DFT results

* trigonal NaLiSiH6 (space group P312), neutral sodium-on-silicon antisite defect (Na(Si)), cell size N_atoms = 72: HSE06 (remark: doubtful) net spin magnetisation per cell 0.257 μB, maximum site-projected spin moment 0.015 μB
* triclinic Mg2AlGa3S4Se4 (space group P1): PET-OMAD-S (machine-learned potential) bulk elastic modulus 37 GPa